compound, symmetry, experiment, functional, result
Cs3(B12H12)At, #166, -, DFT (r2SCAN), me* 0.40 m_e
Ti10Ga3As3, P-62m, -, DFT (r2SCAN), imaginary part of the dielectric constant due to interband transitions at 3 eV 11; imaginary part of the dielectric constant due to interband transitions at 5 eV 11
PbTiSiO5, C2/c, -, DFT (r2SCAN), 6s orbital population per Pb atom (occupied states) 1.9; VBM-referenced center of mass of the occupied Pb 6s partial DOS -5.26 eV; 6p orbital population per Pb atom (occupied states) 0.8; VBM-referenced center of mass of the occupied Pb 6p partial DOS -3.92 eV; 3d orbital population per Ti atom (occupied states) 1.9; VBM-referenced center of mass of the occupied Ti 3d partial DOS -4.01 eV
CsAcVS4, #11, -, r2SCAN+rVV10, splitting between the top valence band and the next same-spin band 0.03 eV
CH6N6O5, P-1, -, r2SCAN+rVV10, 2p orbital population per N atom (occupied states) 3.0; VBM-referenced center of mass of the occupied N 2p partial DOS -5.83 eV
LaSbO3, #160, -, DFT (r2SCAN), me* 0.80 m_e
Zn4Al3, C2/m, -, DFT (r2SCAN), orbital-resolved DOS at EF for Zn 3d (eV⁻¹ per Zn atom) 0.011; orbital-resolved DOS at EF for Al 3p (eV⁻¹ per Al atom) 0.28
TlScTe2, #194, -, hybrid DFT (HSE06), calculated Eg 0.52 eV
alpha-manganese pyrovanadate, -, "Mn2V2O7 (phase not stated): smallest direct gap = 1.75 eV (film, optical direct transition)", hybrid DFT (HSE06), calculated lowest direct bandgap 2.23 eV
Rb2SrCdP2, #26, -, r2SCAN with spin–orbit coupling, valence-band spin splitting 21 meV; spin-splitting coefficient αVB 0.50 eV Å; conduction-band spin splitting 0.00 meV
MoZnAl2, #139, -, DFT (r2SCAN), optical reflectivity R at 450 nm 55 %; optical reflectivity R at 550 nm 51 %; optical reflectivity R at 633 nm 46 %; optical reflectivity R at 650 nm 46 %
Sc4Ru3Ge, #166, -, DFT (r2SCAN), EFG Vzz (Ge) -0.34 ×10²¹ V/m²; Ge quadrupolar asymmetry parameter ηQ 0.00; Ge quadrupolar coupling constant CQ (absolute value) 1.62 MHz; highest pure quadrupole resonance frequency of germanium 0.271 MHz